Calculated properties

LAK ΔSCF on r2SCAN geometries run on amorphous Ga2O3, Ga atom (neighbours O at 1.85, 1.87, 1.92, 2.01 and 2.04 Å; nearest metal Ga at 2.78 Å), defect-free, quenched sample 6 (remark: not checked against measurements; a learned potential made the glass) finished: ΔEB(Ga 2p) with respect to the pristine-film Ga average = -0.30 eV
LAK ΔSCF on r2SCAN geometries run on amorphous In-Ga-Zn-O (In:Ga:Zn = 2:3:1), Ga atom (with a share of the trapped electrons; neighbours O at 1.86, 1.93 and 1.94 Å; nearest metal Ga at 2.49 Å; 3.1 Å from the defect) at interstitial H (charge -1; as a hydroxyl; nearest metals In at 2.3 Å, Ga at 2.5 Å, Ga at 2.6 Å, Ga at 2.7 Å and Zn at 3.0 Å) (remark: not checked against measurements; a learned potential made the glass; metals trap two of the electrons, and in HSE06 such forms are almost never as stable as charge +1; includes a lasting rearrangement of the glass; without the cell's charged background, about 0.2 eV higher per unit of positive charge) finished: ΔEB(Ga 2p) with respect to the pristine-film Ga average = -0.40 eV
LAK ΔSCF on r2SCAN geometries run on amorphous oxide of In and Ga in the atomic ratio 2:1, Ga atom (with a share of the trapped electrons; neighbours O at 1.87, 1.92 and 1.92 Å; nearest metal In at 2.72 Å; 1.68 Å from the defect) at an O vacancy (charge 0; the missing O was bonded to 2 In and 1 Ga; nearest metals Ga at 1.7 Å, In at 1.9 Å, In at 2.4 Å, In at 3.0 Å and Ga at 3.1 Å) (remark: not checked against measurements; a learned potential made the glass) finished: ΔEB(Ga 2p) with respect to the pristine-film Ga average = -0.47 eV
LAK ΔSCF on r2SCAN geometries run on amorphous Ga-Zn oxide (Ga:Zn = 5:1), Ga atom (neighbours O at 1.81, 1.82 and 1.84 Å; H at 1.59 Å; nearest metal Ga at 3.04 Å; 1.59 Å from the defect) at an O vacancy holding two H (charge 0; as two H on metals; the missing O was bonded to 3 Ga; nearest metals Ga at 1.7 Å, Ga at 1.9 Å, Ga at 2.0 Å, Ga at 3.2 Å and Zn at 3.2 Å) (remark: not checked against measurements; a learned potential made the glass; includes a lasting rearrangement of the glass) finished: ΔEB(Ga 2p) with respect to the pristine-film Ga average = 0.14 eV
LAK ΔSCF on r2SCAN geometries run on amorphous oxide of In and Ga in the atomic ratio 1:5, Ga atom (neighbours O at 1.80, 1.83 and 1.85 Å; H at 1.71 Å; nearest metal Ga at 3.04 Å; 1.71 Å from the defect) at an O vacancy holding two H (charge +2; as one H on metal and a hydroxyl; the missing O was bonded to 3 Ga; nearest metals Ga at 1.9 Å, Ga at 1.9 Å, Ga at 3.1 Å, Ga at 3.8 Å and Ga at 3.9 Å) (remark: not checked against measurements; a learned potential made the glass; without the cell's charged background, about 0.2 eV higher per unit of positive charge) finished: ΔEB(Ga 2p) with respect to the pristine-film Ga average = 0.40 eV